Calculated properties

wurtzite gallium(III) nitride (P6$_{3}$mc), $\mathrm{O_{N}}$–$\mathrm{Li_{Ga}}$, overall spin moment 2 μB when the defect charge is +1, 1 μB when it is 0
functional: HISS
remark: such values missed their lab check
photoluminescence linewidth at 0 K for recombination of a conduction-band electron with the defect in charge state +1: 0.48 eV

cubic yttrium(III) oxide (Ia$\bar{3}$), $\mathrm{O_{i}}$ defect, overall spin moment 1 μB when the defect charge is -1, 0 μB when it is -2
functional: HISS
remark: one charge is never the lowest (negative U); such values missed their lab check
photoluminescence linewidth at 0 K for recombination of a conduction-band electron with the defect in charge state -1: 0.64 eV